Crystal & Space group & System & Method & Remark & Result \\
\hline
half-Heusler SnPtZr & - & - & r2SCAN & - & hole mass (harmonic mean over directions) 0.427 m_e \\
Ga2PSb & P-4m2, #115 & +1.5% (001) biaxial strain & LDA & - & energy relative to the unstrained cell 3.593 meV/atom; mean in-plane stress, positive in tension 1.612 GPa \\
GaAuSe2 & P3m1, #156 & external pressure of 1 GPa & PBE & doubtful & mean Fermi velocity 3.055 10⁵ m/s \\
Ba3SeTe2 & P-6m2, #187 & - & PBE & - & bulk modulus 30 GPa \\
NbZrSi2O8 & I-4 & - & PBE & - & theoretical band gap 0.0 eV \\
Na4Cd2CS2 & P4/mmm & - & r2SCAN & - & volume 21 Å³ per atom \\
SnGeSi2O8 & Immm & - & PBEsol & - & theoretical band gap 2.1 eV \\
SnSi7Ge8 & Cm & +1.2% biaxial strain in the (100) plane & MACE-MPA-0 (machine-learned potential) & - & energy relative to the unstrained cell 2.893 meV/atom; mean in-plane stress, positive in tension 1.674 GPa \\
Al2RuCo & P4/mmm, #123 & +3% strain along [001], no Poisson relaxation & MACE-MPA-0 (machine-learned potential) & without LO-TO splitting & highest zone-center phonon 317 cm⁻¹ \\
GaInS2 & P-6m2, #187 & - & optB88-vdW & - & electron effective mass 0.14 electron masses \\
Cd4P6ICl & C2, #5 & +0.8% (010) biaxial strain & PBE & - & volume 24 Å³ per atom \\
NbTi2Mo3N6 & P3m1 & at 2.5 GPa & PBE & - & density of states within about 0.4 eV of the Fermi level 0.528 states/eV per atom \\